Calculated properties

InGaZnO4 (R3m) doped with titanium to 4.9×10²⁰ atoms/cm³ (4% of the indium sites), crystal with Ga and Zn in separate layers, periodic array of neutral dopants, at the undoped r2SCAN lattice, no spin-orbit coupling by r²SCAN (remark: not checked against measurements) => impurity scattering potential for electrons (rms matrix element times cell volume) at q = 0.50 Å⁻¹ and 0.80 eV from the conduction band edge 13 eV Å³
Ge dangling bond (Ge_3≡Ge•) with added F near the GeO2/Ge(001) interface, 1.4 Å into the Ge from interface 2 by HSE06 (remark: one site in one model; the site was built around H, so may be tight; a lower structure may be missing; not checked against measurements) => detachment energy of fluorine as a free atom, with the charge state staying at 0 4.11 eV, binding energy referenced to a single F atom in vacuum (p-type limit with E_F at the Ge VBM, positive for exothermic binding) 4.11 eV, E_b vs. free F atom (E_F at Ge midgap, positive if bound) 3.90 eV, E_bind (isolated F atom reference, E_F = E_CBM(Ge), > 0 if bound) 3.57 eV
Mo(110) (clean surface), C atom (bonded to 2 H, N and C; one of 4 alike) of intact adsorbed SiH2(NEt2)2, coverage 0.65 per nm² by r²SCAN ΔSCF on r²SCAN+rVV10 geometries (remark: its lab check passed, but had no case like this; at best metastable, as a reacted form is lower) => C 1s binding energy (referenced to the Fermi level, calibrated to one measured line) 285.75 eV
amorphous SiO2 with a surface OH density of 4.1 nm⁻², reaction O-H* + O-Al(NMe2)2* → (O)2Al(NMe2)* + HNMe2 (later ligand exchange; following O-H* + Al(NMe2)3 → O-Al(NMe2)2* + HNMe2; the grafted Al is bonded to one O and one OH of the surface), 1.45 nm² cell by HSE06-D3(BJ)//r²SCAN+rVV10 (remark: may be largely strain; one patch of a glass that a learned potential made) => calculated thin-slab band gap including surface states after the reaction and removal of any gaseous product 6.60 eV, highest occupied level of the slab relative to the vacuum level after the reaction and removal of any gaseous product -8.02 eV, vacuum-referenced LUMO level of the slab after the step and desorption of any gaseous product -1.42 eV
Zn2SnO4 (P4122) with Ta on 25% of the Sn sites (3.1×10²¹ cm⁻³), periodic array of neutral dopants, at the undoped r2SCAN lattice, no spin-orbit coupling by TASK on r²SCAN geometries (remark: not checked against measurements; dopant states pin the Fermi level, so the carrier count is an estimate) => ΔE on doping of the lowest split VBM level -0.354 eV, spectral weight of the lowest VBM-derived level 20 %, energy of the second-lowest VBM-derived level in the doped crystal relative to the undoped VBM -0.124 eV, SW of the 2nd-lowest VBM sublevel 53 %, shift of the third-lowest valence-band-edge sublevel upon doping 0.053 eV, spectral weight of level 3 (third-lowest in energy) of the split valence band edge 22 %
2H-WSe2, complex formed by a chlorine-for-selenium substitution and a chlorine-for-selenium substitution, 2H polytype, at the measured lattice, charge 0, D3h symmetry, atom: one of the defect's two Cl, with 3 W as neighbours by HSE06 (remark: the structure may be metastable in r2SCAN) => highest single-atom vibrational wavenumber with all other atoms frozen 252 cm-1
an As dangling bond (backed by one Al, one Ga and one In) near the interface of Al2O3 on As-terminated In0.5Ga0.5As(001), 1.0 Å into the In0.5Ga0.5As from interface 2, the lower As-terminated (001) face of In0.5Ga0.5As against Al2O3, total charge 0, reaction: As-H + NH3 → As-NH2 + H2 by HSE06 (remark: one path at one site in one model; an end point may not be fully relaxed; the path dips below its end; not checked against measurements) => total-energy change from initial to final state 1.41 eV
ferroelectric LiTaO3, phosphorus-for-tantalum substitution, with the pure elements as reservoirs by r²SCAN with HSE06 band edges (remark: not checked against measurements) => formation energy with the Fermi level at midgap 4.96 eV, preferred defect charge q with the electron chemical potential at mid-gap 0.00 e
hexagonal La2O3 (P-3m1), Hf on La's site next to a vacancy of La, charge 0, on the O site with 4 La at 2.37 to 2.45 Å by r²SCAN (remark: such values missed their lab check) => initial-state ΔBE(O 1s) vs. defect-free crystal (single atom at r = 1.5 Å from defect center) 2.71 eV, initial-state ΔBE(O 1s) vs. defect-free crystal (single atom at r = 2.1 Å from defect center) 0.11 eV, initial-state ΔBE(O 1s) vs. defect-free crystal (single atom at r = 2.5 Å from defect center) 0.27 eV, initial-state ΔBE(O 1s) vs. defect-free crystal (single atom at r = 3.0 Å from defect center) 2.81 eV, initial-state O 1s BE shift vs. pristine bulk (one atom at 3.4 Å from the defect center, lower-valued of 2 distinct environments there) -0.23 eV, initial-state O 1s core-level binding energy shift relative to the pristine crystal for an atom 3.4 Å from the defect center (higher value of 2 inequivalent site types at that distance) 0.28 eV
yttrium aluminum garnet (Y3Al5O12), nickel-for-yttrium substitution by DD-RSH-CAM (remark: less sure for a partly filled d or f shell; the host's gap may be too wide; this method missed its lab check) => trap level E_t − E_v (+/0) 2.00 eV, trap depth E_c − E_t (+/0) 6.08 eV, trap level E_t − E_v (0/-) 2.55 eV, trap depth E_c − E_t (0/-) 5.53 eV, trap level E_t − E_v (-/2-) 7.61 eV, trap depth E_c − E_t (-/2-) 0.47 eV
aqueous oxidation of the Si-Si bond of Si(OH)3-SiH2CH3 (a cluster model of carbon-doped silicon) by H2O2, 3 further explicit waters, etchant at 1 mol/L, multistep oxidation by r²SCAN-D4/SMD//B3LYP-D4 (remark: this method missed its lab check; the change with temperature is unreliable) => log10 of the Eyring rate constant per bond (s⁻¹) at 80 °C and 1 M etchant 1.4
HfZrO4 (#7), complex formed by a tungsten-for-hafnium substitution and an aluminum-for-hafnium substitution, polar orthorhombic phase, Hf and Zr in alternate (001) planes, charge -1, spin 1, about C1 symmetry, nucleus: O with 1 W at 1.98 Å and 2 Zr at 2.03 to 2.12 Å, 1.98 Å from the atom with the most spin by r²SCAN on HSE06 geometries (remark: in a test radical the isotropic part was over 25% off the all-electron value) => isotropic part of the ¹⁷O hyperfine tensor -2.00 MHz, anisotropic ¹⁷O hyperfine coupling constant b (A∥ = a + 2b) -2.57 MHz
zinc blende GaAs, iron-for-gallium substitution, in its lowest form at each charge by r²SCAN => lowest principal value of the force dipole tensor at defect charge q = -1, Fermi level at the top of the valence band (positive when it dilates the crystal) -0.9 eV, intermediate principal component of the defect elastic dipole in charge state -1, Fermi energy at the valence-band maximum, positive for a defect that expands the host -0.9 eV, largest principal elastic dipole component, q = -1, Fermi level referenced to and set at the VBM (positive sign for lattice dilation) 0.2 eV
[TeO(C2H5NO2)(OH)2]⁰(aq), seesaw, singlet, ligand bound by 1 carboxyl O, protonated at amine N; ligand, in any protonation state: glycinate by ωB97M-V/SMD//B3LYP-D4 with no outer waters => Wiberg bond index (WBI) for Te–O(carboxyl) 0.17, Wiberg bond index for Te–O(oxido) 1.06, lowest Te–hydroxide bond order (Wiberg) 0.68, highest WBI among the Te–OH bonds 0.70
otherwise hydrogen-covered diamond (110) surface, reaction CH3* → CH2* + H* (decomposition of an adsorbed fragment; the group's H moves to a surface C atom that is bonded to its site) at two bonded surface atoms (C-CH3 and bare C), 1.07 nm² cell by r²SCAN+rVV10 (remark: this method missed its lab check on barriers) => activation energy E_a 1.70 eV, reverse activation energy 1.71 eV
the reaction BH3* → BH2* + H* on Ru(10-15) precovered with 2.4 Me-amd per nm², 1.69 nm² cell, Me-amd: N,N'-dimethylacetamidinate by harmonic transition-state theory on RPBE//rev-vdW-DF2 => log₁₀ of the forward rate constant k_f (s⁻¹) at 200 °C 13.0, log₁₀ of the forward rate constant k_f (s⁻¹) at 300 °C 13.1, log₁₀ of the forward rate constant k_f (s⁻¹) at 400 °C 13.1, log10(k_rev/s⁻¹) at 300 °C, per site at unit coverages 12.3